At the PBE level, α-AlLiO₂ (biaxial ε∥ = +1%, (0001) plane) shows an energy difference ΔE with respect to the unstrained lattice of 2.146 meV per atom and a mean in-plane stress (negative in compression) of 4.558 GPa.